Task: estimate the r2SCAN+rVV10 result for one Ne atom in low-density amorphous SiO2 network (single-cell bottleneck in a ring containing 8 silicon and 8 oxygen atoms, center-to-nearest-atom distance 2.29 Å in the pristine glass, closest approach 2.51 Å between Ne and O) (remark: the glass is a bond-switching model).
Answer: hopping distance for the barrier crossing 4.1 Å, maximum net host-atom displacement Δr_max for the jump 0.1 Å, hopping barrier for that one jump from its shallower minimum, using coarser settings 0.23 eV and saddle-point energy of that single hop relative to its lower-energy endpoint (lower-precision settings) 0.25 eV